X2-Y2SiO5 (C2/c), (20-1) surface / r²SCAN / E_vac − E_VBM: 6.56 eV
Ba2CuP2 (#12), (4 0 -1)-oriented surface / r²SCAN+rVV10 / surface energy σ: 0.63 J/m^2
Dy2Ru2Sn (#71) / r²SCAN (remark: 4f moments left out) / magnetic moment per atom: 0.00 μ_B/atom
CsNi4Sc16Ge4Te16 (P-6m2) / r²SCAN+rVV10 / volumetric mass density: 4.99 g/cm^3 / formation energy with respect to competing phases: 34 meV per atom / energy of cohesion: 4.77 eV per atom / total density of states (TDOS) at EF: 0.28 per eV per atom
Sr3Zn2As2Se2 (R-3m) / r²SCAN+rVV10 / volume per atom: 25.6 Å3/atom
Li7V8B18F2 (#164) / r²SCAN / mean specific surface energy of the Wulff polyhedron: 1.05 J/m^2 / area fraction of the dominant facet family in the Wulff shape: 69 % / flatness of the equilibrium crystal habit: 4.59 / elongation of the equilibrium crystal shape: 1 / formation energy of a 5-nanometer particle: -0.794 eV per atom
Co8Ni13B6Sb2 (#225), (1 1 1)-oriented surface / r²SCAN (remark: on the Ni side of (111), next to Ni) / H2O dissociated-state energy with the fragments next to each other (r2SCAN meta-GGA): -0.65 eV
Gd2LuMg2Si3O11N (#82) / r²SCAN / bulk modulus: 169 GPa